First-principles data

When monoclinic Co3 Pt1 Si8 Ti2 W2 [C2/m, No. 12] is calculated with r²SCAN (remark: doubtful: the cell and its end members may not have kept one structure), the energy of mixing from TiWPt2Si4 and TiWCo2Si4 in the P2/m structure is 8.576 meV/atom.